Calculated properties

| crystal | space group | functional | result |
|---|---|---|---|
| YZn | Cmcm, #63 | r2SCAN | interband ε2 (0.5 eV) 48; interband ε2 (0.75 eV) 35; interband ε2 (1 eV) 33; interband ε2 (1.25 eV) 28; interband ε2 (1.5 eV) 18; interband ε2 (2 eV) 13 |
| La2In5Ga | Amm2 | r2SCAN | interband ε2 (3 eV) 13; interband ε2 (5 eV) 7.0 |